Hf4Ru3Ir [I4/mmm, tetragonal] / PET-OMAD-S (machine-learned potential) / lowest zone-center optical phonon frequency (negative if imaginary) 90.02 cm⁻¹
SrYAuSe3 [P21/m] / PET-OMat-S (machine-learned potential) / lowest zone-center optical phonon frequency (negative if imaginary) 29.42 cm⁻¹
SrIrSi [P4/nmm, tetragonal] / MACE-MPA-0 (machine-learned potential) (remark: doubtful: it relaxed to a cell whose proportions differ from the given one's by over 8%) / lowest zone-center optical phonon frequency (negative if imaginary) 90.72 cm⁻¹
Hf2Zr2NbN5 [I4mm, tetragonal] / MACE-MPA-0 (machine-learned potential) / lowest zone-center optical phonon frequency (negative if imaginary) 67.95 cm⁻¹
AgCuIn2Te4 [I-42m, tetragonal] / PET-OMat-S (machine-learned potential) / lowest zone-center optical phonon frequency (negative if imaginary) 36.31 cm⁻¹
Ba2AuSe [Cmcm, orthorhombic] / PET-OMAD-S (machine-learned potential) / lowest zone-center optical phonon frequency (negative if imaginary) 22.41 cm⁻¹
CsKSiH6 [F-43m, cubic] / PBEsol / lowest zone-center optical phonon frequency (negative if imaginary) 84.85 cm⁻¹
Mg2Cd2HgS5 [Cm, monoclinic] / MACE-MPA-0 (machine-learned potential) / lowest zone-center optical phonon frequency (negative if imaginary) 31.41 cm⁻¹
CaPb2Te3 [Immm, orthorhombic] / PBEsol / lowest zone-center optical phonon frequency (negative if imaginary) 37.71 cm⁻¹
Y2InP [R-3m, rhombohedral] / PBEsol / lowest zone-center optical phonon frequency (negative if imaginary) 93.12 cm⁻¹
SnSi3C2Ge2 [P3m1] / MACE-MPA-0 (machine-learned potential) / lowest zone-center optical phonon frequency (negative if imaginary) 59.32 cm⁻¹
IrPt4Pd3 [I4/mmm, tetragonal] / PET-OMat-S (machine-learned potential) / lowest zone-center optical phonon frequency (negative if imaginary) 75.88 cm⁻¹